At the r²SCAN level, Cu2FeSiSe4 (space group I-42m) shows a number of 3d electrons per copper atom in filled states of 9.8, a Cu 3d-band center vs. VBM (occupied states) of -1.88 eV, a number of 3d electrons per iron atom in filled states of 6.4, a Fe 3d-band center vs. VBM (occupied states) of -2.95 eV, a number of 3p electrons per silicon atom in filled states of 2.3 and a number of 4p electrons per selenium atom in filled states of 4.7.
According to r²SCAN, Ge6Ho4Rh7 (space group Im-3m) (remark: metallic, and in good metals electrons carry most of the heat) has an electronic thermal conductivity from the Wiedemann–Franz law at room temperature of 14 W m⁻¹ K⁻¹, a bulk-to-shear modulus ratio of 1.73, a longitudinal sound velocity vL of 5.03 km/s, a shear-wave speed cs of 2.87 km/s, an average sound velocity of 3.19 km/s, a Debye temperature of 370 K and a κ_min of 0.91 W m⁻¹ K⁻¹.
According to r²SCAN, Ca2NiRuSi2 (space group P-4m2) has a zz component of the Ca electric-field-gradient tensor in its principal axis system of 0.42 ×10²¹ V/m², a Ca-site field-gradient asymmetry parameter of 0.54, a magnitude of CQ(Ca) of 0.418 MHz, a highest Ca NQR frequency of 0.087 MHz, a zz component of the Ni electric-field-gradient tensor in its principal axis system of -1.41 ×10²¹ V/m² and a Ni-site field-gradient asymmetry parameter of 0.00.
According to r²SCAN, F5HK6 (space group C2/m) has an electron density-of-states effective mass of 1.9 m_0, an effective density of states at the conduction band edge at room temperature of 6.4e+19 per cm³, a splitting between the lowest and second-lowest conduction bands of 1.25 eV, an effective hole mass of 24 m_0, a mh* (DOS) of 21 m_0 and an effective density of states in the valence band at room temperature of 2.3e+21 per cm³.
According to r²SCAN, Ru3Ta (space group Pm-3m) has a volume-normalized absorption cross section of a small nanosphere in water (400–700 nm) of 8.9 μm²/μm³ and a volume-normalized absorption cross section of a small nanosphere in water (700–1350 nm) of 3.3 μm²/μm³.
According to r²SCAN, B4CrPr (space group Pbam) has a net non-4f magnetic moment of 0.00 μB per formula unit.
According to r2SCAN+rVV10, AgSe4Sn3 (space group I4/mmm) has an intraband plasma frequency of 3.58 eV, a root-mean-square Fermi velocity of 5.70 ×10⁵ m/s, a bulk resistivity × electron mean free path of 23.5 ×10⁻¹⁶ Ω m², an ωp,min of 3.39 eV, a maximum plasma frequency of 3.67 eV and a ρ0λ along the best axis of 22.9 ×10⁻¹⁶ Ω m².
According to r2SCAN+U+rVV10, Cl6InK2Mn (space group P-1) has a distance to the convex hull of 66 meV atom⁻¹ and a ρ of 2.81 g/cc.
According to r²SCAN, ScNi2In2 (space group P-3m1) has a magnitude of CQ(In) of 227 MHz and a highest In NQR frequency of 37.8 MHz.
At the r²SCAN level, Bi2PdZr6 (space group P-62m) shows an interband ε2 at 0.5 eV of 40, an interband ε2 at 0.75 eV of 32, an interband ε2 at 1 eV of 33, an interband ε2 at 1.25 eV of 36, an interband ε2 at 1.5 eV of 32 and an interband ε2 at 2 eV of 22.
According to r²SCAN, F7InK3 (space group Cm) has a magnetization M of 0.09 μ_B/atom.
According to r2SCAN+rVV10, C6H2N2S2 (space group P-1) has a theoretical direct band gap of 2.31 eV.